First-principles data

Crystal & Space group & Theory & Resistivity times mean free path along worst axis [×10⁻¹⁶ Ω m²] \\
\hline
RhTi$_3$C & Imma & r2SCAN & 14.3 \\